DFT results

Compound	Symmetry	System	expt.	Method	Remark	Result
hexagonal Li<sub>6</sub>CTe	P-6m2	-	-	PET-OMat-S (machine-learned potential)	-	lowest optical phonon at the zone centre (negative if imaginary) -95.39 cm⁻¹
wurtzite GaSb	P6<sub>3</sub>mc	uniaxial strain ε = +1.2% along [11-20]	-	DFT-r2SCAN	-	energy relative to the unstrained cell 1.072 meV/atom; uniaxial stress, positive in tension 1.058 GPa
trigonal ZrCl<sub>3</sub>	P-31m	-	ZrCl3 (phase not stated): density 3 g/cm³ (291 K)	PBE+D3(BJ)	-	lattice constant a 6.069 Å; lattice constant c 6.045 Å; density 3.403 g/cm³; mean distance to the nearest neighbour 2.536 Å
tetragonal ScBa<sub>2</sub>BiO<sub>6</sub>	P4/mmm	-	-	DFT (LDA)	doubtful: it includes the strain energy of another functional's geometry	formation energy -2.73 eV/atom